Computed values

We ran r2SCAN meta-GGA on the (110) surface of VFe (Pm-3m) (8.0 Å film) (remark: doubtful: it includes the strain energy of another functional's geometry) and found that its surface energy per unit area is 2.6 J/m^2.
We ran PET-OMAD-S (machine-learned potential) on the (010) Al₂Cu surface (No. 65) (11.6 Å film) and found that its surface energy per unit area is 1.2 J/m^2.
We ran DFT (PBE) on AlGa₅N₆ (No. 8) and found that its cell parameter a is 16.64 Å, its b is 3.203 Å and its lattice constant c is 5.211 Å.
We ran PBEsol+D3 on Al3GaP4 (P-43m) and found that its average volume per atom is 20 Å³/atom.
When the neutral Zr vacancy in β-INZr (24-atom cell, from the pure elements) is calculated with PET-OMat-S+D3(BJ) (machine-learned potential), the defect formation enthalpy ΔHf is 9.8 eV.
When the (001) Si-II surface (4.6 Å film) is calculated with RPBE (remark: doubtful), the DOS within ~0.2 eV of EF is 0.372 states/eV per atom.
We ran PET-MAD-S 1.6 (machine-learned potential) on the neutral Hf vacancy in a sheet of HfPtS₆Zr (36-atom cell, from the pure elements) and found that its defect formation enthalpy ΔHf is 9.5 eV.
We ran DFT (PBEsol) on InN₅Sc₃Y (No. 8) and found that its computed electronic band gap is 0.7 eV.
We ran DFT (PBEsol) on a substitutional Si impurity at the In site (site 2 of 2) in As₃Ga₂In (No. 146) (1 in 4) and found that its cell parameter a is 7.067 Å, its lattice constant c is 19.98 Å, its average bond length at the dopant site (4 nearest neighbors) is 2.391 Å and its relative change in volume per atom is -1.866 %.
We ran PBE+D3(BJ) on the (110) BaMg₂Tl surface (No. 225) (5.4 Å film) (remark: doubtful) and found that its DOS within ~0.2 eV of EF is 0.833 states/eV per atom.
When the (0001) A-La₂O₃ surface (12.4 Å film) is calculated with DFT (PBE), the mean nearest-neighbour (NN) spacing is 2.438 Å, the film thickness (nucleus to nucleus) is 10.48 Å and the shortest interatomic distance is 2.357 Å.
We ran PET-OMat-S (machine-learned potential) on PSb (No. 39) (remark: doubtful: it includes the strain energy of another functional's geometry) and found that its formation enthalpy is 0.2 eV atom⁻¹.
When the (110) CuNi₂Zn₃ surface (No. 123) (7.6 Å film) is calculated with BLYP, the computed electronic band gap is 0.0 eV.
We ran DFT (PBEsol) on Mg₄O₅Zn (No. 12) and found that its average volume per atom is 9 Å³/atom.
We ran DFT (PBEsol) on the (112̄0) CdMgO₄Zn₂ surface (No. 156) (5.0 Å film) and found that its computed smallest direct gap is 1.474 eV.
We ran r2SCAN meta-GGA on the (100) HfO₄Sn surface (No. 12) (10.5 Å film) and found that its ionization potential (IP) is 6.2 eV.
We ran DFT (PBEsol) on the neutral Li vacancy in chalcopyrite InLiTe₂ (32-atom cell, from the pure elements) (remark: doubtful) and found that its defect formation enthalpy ΔHf is 2.6 eV.
When the (112̄0) AgClLi₃P surface (No. 160) (7.1 Å film) is calculated with WC, the ionization potential (IP) is 4.4 eV.
We ran DFT (PBEsol) on the (112̄0) AgF₂H surface (No. 166) (5.6 Å film) and found that its film thickness (nucleus to nucleus) is 3.572 Å and its shortest interatomic distance is 1.138 Å.
When HgN₂Ti (No. 156) is calculated with DFT (PBE), the K0 is 125 GPa.
When the (111) AlZr₃ surface (No. 221) (7.6 Å film) is calculated with DFT (PBE), the DOS within ~0.2 eV of EF is 1.813 states/eV per atom.
When Al₂As₂GaP (No. 1) is calculated with GFN1-xTB (tight binding), the average volume per atom is 22 Å³/atom.
When Zr4Pd2O (Fd-3m) is calculated with DFT (PBE) (remark: doubtful: it includes the strain energy of another functional's geometry), the formation enthalpy is -1.2 eV atom⁻¹.
We ran GFN1-xTB (tight binding) on AlAsGa₃P₂Sb (No. 25) and found that its K0 is 64 GPa.
When a substitutional S impurity at the Br site in BrCl₂Rb₃ (No. 187) (1 in 4) is calculated with DFT-LDA (remark: doubtful: it includes the strain energy of another functional's geometry), the substitution energy E_sub is 3.4 eV.
When the (010) surface of Ga3AlN4 (Cm) (6.3 Å film) is calculated with HSE06@PBE, the computed electronic band gap is 3.4 eV. Experiment gives Al0.25Ga0.75N (alloy) an optical gap of 4.2 eV (film, nanostructure, 10 K, approximate absorption edge, waveguide layer in GaN quantum dot heterostructure, photoluminescence excitation).
We ran DFT (PBEsol) on the (112̄0) GaInNSb surface (No. 156) (7.7 Å film) and found that its electron affinity χ is 4.4 eV.
We ran HSE06@PBE on a two-dimensional crystal of r-BN (5 layers) (remark: doubtful) and found that its electron affinity χ is 0.9 eV. When BN (cubic, F-43m) is measured, the electron affinity is -0.3 eV.
We ran vdW-DF2 on the (001) SSe surface (No. 123) (8.2 Å film) (remark: doubtful: it includes the strain energy of another functional's geometry) and found that its surface energy per unit area is 0.0 J/m^2.
We ran DFT (PBE) on the (010) surface of RuTeSe (Pmn21) (18.5 Å film) and found that its electron affinity χ is 4.5 eV.
We ran r2SCAN meta-GGA on a substitutional Nb impurity at the Ta site in CNTaW (No. 25) (25% Nb) and found that its cell parameter a is 2.859 Å, its b is 2.944 Å, its lattice constant c is 5.088 Å, its average bond length at the dopant site (6 nearest neighbors) is 2.244 Å and its relative change in volume per atom is 0.031 %.
We ran DFT (PBEsol) on a two-dimensional crystal of Hf₂S₅SeZr and found that its electron affinity χ is 5.2 eV.